Rh₇Pt₂ (P3̄1m) by r2SCAN => field gradient Vzz (Pt) 1.18 ×10²¹ V/m², field gradient's asymmetry (Pt) 0.00
gallium selenide (0001) [P6₃/mmc] on bismuth telluride (0001) [R3̄m] by r2SCAN+rVV10 with HSE06 band edges => valence offset (film less substrate) -0.20 eV, conduction offset (film less substrate) 1.51 eV
PbFI/lead iodide vdW heterojunction by r2SCAN+rVV10 with HSE06 band edges (remark: this method failed a lab check: barrier for holes) => hole barrier from the lower sheet into the upper 0.104 eV
Bi₇O₄(PO₄)₄ (P1̄) by r2SCAN => electrons per atom (filled shells, Bi 6s) 1.8, band centre from the valence band top (filled shells, Bi 6s) -10.63 eV, electrons per atom (filled shells, Bi 6p) 1.3, band centre from the valence band top (filled shells, Bi 6p) -6.12 eV, electrons per atom (filled shells, P 3p) 1.0, band centre from the valence band top (filled shells, P 3p) -7.83 eV
NH4La(SO4)2 (P21/m), electrons by HSE06 + SOC => Seebeck coefficient at 600 K (doping 1e+20 per cm³) -310 μV/K, Seebeck coefficient at 600 K (doping 1e+21 per cm³) -141 μV/K
V₂Co₂Ir₂ZnAl (P4̄m2) by r2SCAN => field gradient's asymmetry (Co) 0.43, field gradient Vzz (Ir) 2.24 ×10²¹ V/m², field gradient's asymmetry (Ir) 0.14
PdSi3P2 (P1), electrons by HSE06 + SOC => highest power factor over relaxation time (300 K) 10 ×10¹⁰ W/(m K² s), highest power factor over relaxation time (600 K) 31 ×10¹⁰ W/(m K² s), highest power factor over relaxation time (900 K) 52 ×10¹⁰ W/(m K² s)
CaBi(BO3)2 (R-3) by r2SCAN => mean electron effective mass 2.00 electron masses
praseodymium nitride (100) [Fm3̄m] on bismuth oxyfluoride (001) [P4/nmm] by r2SCAN+rVV10 with HSE06 band edges (remark: 4f levels left out; this method missed its lab check) => conduction offset (film less substrate) -0.37 eV
Ba₆AgN₃ (P1̄) by r2SCAN+rVV10 => calculated band gap 0.00 eV
NaNiTc₂O₈ (C2/m) by r2SCAN => spin wave stiffness 460 meV Å², exchange stiffness 1.1 pJ/m
MgPd₂PtO₆ (Cmmm) by HSE06 + SOC => undoped Seebeck coefficient (300 K) 144 μV/K, undoped Seebeck coefficient (600 K) 203 μV/K, undoped Seebeck coefficient (900 K) 172 μV/K
I4/mmm Ba2ZrO4(001) on Cmcm CaPtO3(010) by r2SCAN+rVV10 => work of separation 0.84 J/m², interface dipole 1.39 eV
Mg9Si5 (P63/m), holes by r2SCAN + SOC (remark: The undoped crystal's own electrons and holes change the coefficient by 10 μV/K or more up to 10¹⁹ per cm³ at 300 K, up to 10¹⁹ at 600 K and up to 10²⁰ at 900 K, and the second set's often at heavier doping and lower temperature too. Those values, of which some even have their sign reversed, hang on the gap, and on giving electrons and holes the same relaxation time. r2SCAN usually makes a gap too narrow. HSE06 gives these bands a gap of 0.17 eV) => highest power factor over relaxation time (900 K) 74 ×10¹⁰ W/(m K² s)
Cs₅N₂I₄ (P2/m) by r2SCAN+rVV10 => electron mass (along b) 1.8 m_e, electron mass (at 7° from c) 3.5 m_e, electron mass (at 7° from the normal to the bc plane) 29 m_e
praseodymium bromide (101̄0) [P6₃/m]/indium antimonide (111)A [F4̄3m] junction by r2SCAN+rVV10 => work of separation 0.22 J/m², shortest distance across 3.03 Å, interface dipole -0.30 eV
Nd₂O₂(O₂) (C2/m), free holes by HSE06 => Seebeck coefficient at 300 K (doping 1e+18 per cm³) 634 μV/K, Seebeck coefficient at 300 K (doping 1e+19 per cm³) 437 μV/K, Seebeck coefficient at 300 K (doping 1e+20 per cm³) 246 μV/K, Seebeck coefficient at 300 K (doping 1e+21 per cm³) 105 μV/K
Na₃Ce₃US₈ (R3̄m) by r2SCAN+rVV10 => net magnetic moment 0.33 μB per atom
RbAg₅Cl₈ (P1̄) by r2SCAN+rVV10 shifted to the HSE06 gap => direct absorption at 589 nm 14 per μm
Sc₂Co₃Al (P6₃/mmc) by r2SCAN + SOC => magnetic anisotropy constant 0.20 MJ/m³, magnetic anisotropy energy 0.037 meV per magnetic atom, magnetic anisotropy field 1.1 T, magnetic hardness parameter 1.06, bound on the energy product 45 kJ/m³
alpha-ZnP2O6 (C2/c), interstitial O by r2SCAN with HSE06 band edges (remark: further charges may be stable) => transition level above valence band (+2/+1) 0.28 eV
amorphous In14Te86 by r2SCAN => static dielectric constant 31.052
K₅UO₆ (C2/m) by r2SCAN => energy above hull 40 meV/atom, cohesive energy 4.45 eV/atom, density 4.03 g/cm³, formation energy with spin-orbit coupling -2.259 eV/atom
ordered Mg₀.₅Zn₂.₅Ga₄ (I4̄) by r2SCAN => universal anisotropy index 0.88